Task: estimate the HISS result for a monoclinic SnLa2BaO6(001) slab (P21/c) (8.7 Å film).
Answer: E_vac − E_CBM 0.80 eV

Task: estimate the PBEsol+DMFT result for Cu4MnSe4 (I-42m).
Answer: largest paramagnetic-state d-shell local moment at long times 3.778 Bohr magnetons and maximum instantaneous local moment of a d shell 3.913 Bohr magnetons

Task: estimate the DFT-HSE06 result for Sb substituting for Ge (next to 6 Hf and 3 Pd) in HfPdGe (P31m) (1 in 9).
Answer: mean density of states in a window of roughly ±0.4 eV centred on EF 0.216 states/eV per atom

Q: What does MS2 give for HgPb3Te4 (Pm-3m) (remark: doubtful)?
A: The mean density of states in a window of roughly ±0.4 eV centred on EF is 0.379 states/eV per atom.

Q: What does DFT-HSE06 give for monoclinic TiWZrHfTe8 (C2)?
A: The mean density of states in a window of roughly ±0.4 eV centred on EF is 0.398 states/eV per atom.

Task: estimate the EAM (force field) result for FePtCuNi2 (Pm).
Answer: isotropic aggregate VS 2.064 km/s and Debye temperature from elastic wave velocities 303.0 K

Q: What does SevenNet-0+D3(BJ) (machine-learned potential) give for a neutral v_{Se} center (site 3 of 3) in monoclinic Zr2Hf2S5Se3 (Pm) (24-atom cell, from the pure elements)?
A: The formation energy is 2.72 eV.

Q: What does r2SCAN+D3(BJ) give for an atomically thin sheet of monoclinic NbAuS3 (P21/m) (1 layer)?
A: The E_vac − E_CBM is 5.36 eV.

Q: What does DFT-PBEsol give for a neutral Cr_{W} center (14-fold site) in tetragonal CrW8 (I4/mmm) (27-atom cell, W-rich)?
A: The formation energy is 0.04 eV.

Task: estimate the MACE-MPA-0 (machine-learned potential) result for a Zn_{Ni} center in tetragonal Ni2PdS4 (I41/amd) (1 in 8).
Answer: energy of substitution 0.46 eV

Task: estimate the HISS result for a neutral v_{O} center in hexagonal Ti5Si3O (P63/mcm) (36-atom cell).
Answer: mean density of states in a window of roughly ±0.4 eV centred on EF 0.369 states/eV per atom

Q: What does DFT-PBEsol give for an atomically thin sheet of TeSe2?
A: The lattice parameter along the a axis is 3.894 angstrom, the b is 5.140 angstrom and the height difference Δz between the highest and lowest atoms is 1.803 angstrom.

Task: estimate the DFT-HSE06 result for HfTi2Fe3Rh3Ga3 (Imm2) (remark: doubtful).
Answer: theoretical band gap Eg 0.86 eV

Q: What does DFT-HSE06 give for a Ge_{Mo} center (site 2 of 2) in monoclinic Mo2Zn3O9 (P21/m) (1 in 4)?
A: The theoretical max. energy gap near EF is 3.083 eV, the theoretical ε(lowest unoccupied) − ε(highest occupied) is 0.539 eV, the total spin moment per cell is 2 Bohr magnetons and the maximum spin magnetic moment on a single atom is 0.707 Bohr magnetons.

Q: What does r2SCAN+rVV10 give for a neutral v_{In} center (site 2 of 3) in monoclinic GaIn6ScN8 (C2/m) (32-atom cell, from the pure elements)?
A: The formation energy is 5.01 eV.

Q: What does DFT-PBEsol give for a neutral v_{Mg} center in tetragonal Pt2WMg (P4/mmm) (32-atom cell, from the pure elements)?
A: The formation energy is 1.67 eV.